PBEsol run on L12 CrPt3 (Pm-3m), Pd substituting for Pt, 1 in 24 finished: ΔE_sub = 0.18 eV
vdW-DF-cx run on (110)-oriented SnPdAg2F8 surface (P-1), 11.2 Å film finished: ionisation energy = 6.51 eV
HSE12 run on ordered W0.2Mo0.8S0.8Se1.2 (Cm), atomically thin sheet, 2 layers finished: electron effective mass = 0.39 mₑ
r2SCAN run on Pt4Rh4Ru (I4/mmm) finished: DOS within ~0.2 eV of EF = 1.472 states/eV per atom
HSE06 run on TaSi2 (P3_212), Cr on the Si site, 1 in 18 finished: DOS within ~0.4 eV of EF = 0.255 states/eV per atom, spin polarisation in the vicinity of the Fermi level = 3.46 %, net spin magnetisation per cell = 3.886 Bohr magnetons, max. atomic spin moment ms = 3.449 Bohr magnetons
r2SCAN run on ZnRh3 (P6_3/mmc), neutral H in an interstitial position, 24-atom cell finished: DOS within ~0.4 eV of EF = 1.062 states/eV per atom
r2SCAN+SOC run on ordered Hf3.5Ti0.5ZnGeC2 (Aem2), far pair finished: DOS within ~0.4 eV of EF = 0.405 states/eV per atom
HSE12s run on (110)-oriented InPd4Y5 surface (P4/mmm), 9.9 Å film (remark: doubtful: it includes the strain energy of another functional's geometry) finished: surface energy = 1.05 J m-2
PBEsol run on (100)-oriented Ni2DyGe2 surface (I4/mmm), 4.0 Å film finished: DOS within ~0.2 eV of EF = 2.018 states/eV per atom, spin polarisation in the vicinity of the Fermi level = -63.94 %, max. atomic spin moment ms = 4.585 Bohr magnetons
PBEsol run on (100)-oriented Zn3AuSr surface (I4mm), 8.5 Å film finished: vacuum work function = 3.46 eV
r2SCAN run on Al2B4AsP3Sb2 (Cm) finished: volume per atom = 17.2 A^3/atom
PBEsol run on ordered GaAs0.6Sb0.4 (I-4m2) finished: volume per atom = 24.9 A^3/atom
HSE06 run on Ti3Pd4In2 (P-3m1), (10-10) surface, 11.5 Å film finished: DOS within ~0.2 eV of EF = 0.456 states/eV per atom, spin polarisation in the vicinity of the Fermi level = 5.64 %, max. atomic spin moment ms = 1.146 Bohr magnetons
HSE06 run on ordered Mg0.4Cd0.6Se0.2S0.2Te0.6 (C222_1) finished: theoretical density = 4.679 g/cm^3, average nearest-neighbour interatomic distance = 2.690 Å, cell parameter a = 6.310 Å, lattice parameter b = 31.36 Å, lattice parameter c = 6.309 Å, mean interatomic distance between selenium and its 4 nearest neighbouring atoms = 2.687 Å
r2SCAN run on Zn2AgMg4Sr (R-3m), Au on the Ag site, 1 in 4 finished: ΔE_sub = -1.05 eV
LDA run on MoReS2Te2 (Imm2) finished: DOS within ~0.4 eV of EF = 0.431 states/eV per atom
PBEsol run on Al2SiTe (I-42d) finished: bulk elastic modulus = 57 GPa
rVV10 run on MoPd2 (R-3m), (0001) surface, 6.7 Å film finished: vacuum work function = 4.54 eV
SevenNet-0 (machine-learned potential) run on ZnCu6O8 (I4/mmm), F on the O site, 1 in 16 finished: ΔE_sub = -1.03 eV
r2SCAN+D4 run on Ag3AsO3 (R3c) finished: formation enthalpy = -0.69 eV atom⁻¹
PBEsol run on ScLa4 (I4/mmm) finished: DOS within ~0.2 eV of EF = 1.537 states/eV per atom
r2SCAN run on (110)-oriented GaFe2Mn surface (Fm-3m), 7.9 Å film (remark: not the ground state; doubtful) finished: vacuum work function = 4.67 eV
r2SCAN+SOC run on Al3Ti10Sb3 (P-62m), neutral Ar in an interstitial position, 32-atom cell finished: DOS within ~0.4 eV of EF = 0.705 states/eV per atom
r2SCAN+SOC run on Sn2ZrSc3N2 (P3m1), Nb on the Zr site, 1 in 4 (remark: doubtful: it includes the strain energy of another functional's geometry) finished: ΔE_sub = 1.11 eV